First-principles data

| formula | symmetry | case | method | result |
|---|---|---|---|---|
| monoclinic MnRuP₄ | No. 10 | - | PBEsol+SOC | density of states within about 0.2 eV of the Fermi level 0.365 states/eV per atom; largest spin moment on one atom 1.021 μB; largest orbital moment on one atom, in size 0.020 μB |
| rhombohedral Pd₂Zn₃ | No. 166 | - | rMS-RPBEl | density of states within about 0.2 eV of the Fermi level 0.191 states/eV per atom |
| Sr2CuO3 | Immm | - | DFT-LDA | density of states within about 0.2 eV of the Fermi level 0.113 states/eV per atom |
| monoclinic La₂Rh₂Ag | No. 10 | - | BEEF-vdW | density of states within about 0.2 eV of the Fermi level 0.574 states/eV per atom |
| orthorhombic TiTaRuAl₃ | No. 38 | - | DFT (PBEsol) | density of states within about 0.2 eV of the Fermi level 0.649 states/eV per atom; shear modulus (Hill average) 67.37 GPa; Young's modulus (Hill average) 177.5 GPa; Drude plasma energy (mean over directions) 4.348 eV; resistivity times mean free path, ρλ (mean over directions) 11.48 10⁻¹⁶ Ω m²; Poisson's ratio (Hill average) 0.317 |
| monoclinic Cu₂CdSnSeTe₃ | No. 8 | uniaxial strain ∥ [010]: +1.5% | DFT (PBEsol) | density of states within about 0.2 eV of the Fermi level 0.057 states/eV per atom; energy relative to the unstrained cell 1.099 meV/atom; uniaxial stress, positive in tension 0.852 GPa |
| TiNb2Al2 | P4/mbm | - | HSEsol+SOC | density of states within about 0.2 eV of the Fermi level 0.504 states/eV per atom |
| Cd3Pt4Zn | I4/mmm | - | HSE06 hybrid DFT | density of states within about 0.2 eV of the Fermi level 0.191 states/eV per atom |
| InGa3PSb3 | P3m1 | - | DFT (PBEsol) | density of states within about 0.2 eV of the Fermi level 0.083 states/eV per atom |
| tetragonal Ti₃Zn | No. 139 | - | BEEF-vdW | density of states within about 0.2 eV of the Fermi level 1.028 states/eV per atom; mean Fermi velocity 1.959 10⁵ m/s |
| rhombohedral Hg₂STe | No. 160 | - | DFT (PBEsol) | density of states within about 0.2 eV of the Fermi level 0.086 states/eV per atom |
| tetragonal MgPd₅As | No. 123 | - | HSE06 hybrid DFT | density of states within about 0.2 eV of the Fermi level 0.210 states/eV per atom |
| tetragonal CaRhGa | No. 129 | - | DFT (PBEsol) | density of states within about 0.2 eV of the Fermi level 0.323 states/eV per atom; shear modulus (Hill average) 33.99 GPa; Young's modulus (Hill average) 85.10 GPa; elastic constant C11 116.0 GPa; elastic constant C12 43.77 GPa; elastic constant C13 33.40 GPa |
| trigonal ZrSnSe₃Te | No. 156 | in the unit cell of ZrTiSe₃Te | AM05+SOC | density of states within about 0.2 eV of the Fermi level 0.248 states/eV per atom |
| orthorhombic YZrPd₂ | No. 38 | - | r²SCAN+SOC | density of states within about 0.2 eV of the Fermi level 0.663 states/eV per atom; mean Fermi velocity 3.706 10⁵ m/s |
| tetragonal TaCoRh₂ | No. 123 | - | DFT-LDA | density of states within about 0.2 eV of the Fermi level 0.696 states/eV per atom; mean Fermi velocity 3.978 10⁵ m/s |